Simulation summary

| formula | system | theory | remark | result |
|---|---|---|---|---|
| ZrO2(-111) (monoclinic, clean surface) | ordered monolayer of the carboxylic acid C19H38O2 (R-COOH → RCOO* + H*, R = octadecyl, H* on a surface anion), 2.25 molecules per nm², 1 per cell | BEEF-vdW on rev-vdW-DF2 geometries | not checked against measurements | reaction energy per molecule (from the uncoated surface and the gas, negative if favourable) -3.00 eV |
| bare α-Al2O3(0001) | ordered monolayer of the amine C6H7N (R-NH2 → RNH2*, R = phenyl), 5.11 molecules per nm², 2 per cell | BEEF-vdW on rev-vdW-DF2 geometries | not checked against measurements | reaction energy per molecule (from the uncoated surface and the gas, negative if favourable) -0.95 eV |
| bare W(110) | ordered monolayer of the thiol C11H22S (R-SH → RS* + ½ H2, R = undec-10-enyl), 3.54 molecules per nm², 1 per cell | BEEF-vdW on rev-vdW-DF2 geometries | not checked against measurements | reaction energy per molecule (from the uncoated surface and the gas, negative if favourable) -2.86 eV; work function of the uncoated surface 5.05 eV |
| Ru(0001) (clean surface) | ordered monolayer of the alkyne C6H10 (R-C≡CH → RCC* + ½ H2, R = butyl), 4.54 molecules per nm², 2 per cell | rev-vdW-DF2 | not checked against measurements | reaction energy per molecule (from the uncoated surface and the gas, negative if favourable) -2.73 eV; reaction energy per area (from the uncoated surface and the gas, negative if favourable) -12.4 eV/nm²; work function of the uncoated surface 5.33 eV |
| Mo(110) (clean surface) | ordered monolayer of the carboxylic acid C13H10O2 (R-COOH → RCOO* + ½ H2, R = biphenyl-4-yl), 3.58 molecules per nm², 1 per cell | optB88-vdW on rev-vdW-DF2 geometries | not checked against measurements; a carboxylate has bent over, and binds through its carbon too | reaction energy per molecule (from the uncoated surface and the gas, negative if favourable) -3.17 eV |
| HfO2(-111) (monoclinic, clean surface) | ordered monolayer of the phosphonic acid C11H26NO3P (R-PO(OH)2 → RPO3H* + H*, R = 11-aminoundecyl, H* on a surface anion), 4.58 molecules per nm², 2 per cell | optB88-vdW on rev-vdW-DF2 geometries | not checked against measurements; a proton has passed between the heads, so the equation gives their average form | reaction energy per molecule (from the uncoated surface and the gas, negative if favourable) -4.08 eV |
| bare wurtzite ZnO(10-10) | ordered monolayer of the thiol C8H18S (R-SH → RS* + H*, R = octyl, H* on a surface anion), 4.47 molecules per nm², 3 per cell | optB88-vdW on rev-vdW-DF2 geometries | not checked against measurements | reaction energy per molecule (from the uncoated surface and the gas, negative if favourable) -2.66 eV |
| Co(0001) (clean surface) | ordered monolayer of the amine C6H7N (R-NH2 → RNH2*, R = phenyl), 3.81 molecules per nm², 2 per cell | r2SCAN+rVV10 on rev-vdW-DF2 geometries | not checked against measurements | reaction energy per molecule (from the uncoated surface and the gas, negative if favourable) -1.13 eV; work function of the uncoated surface 5.11 eV |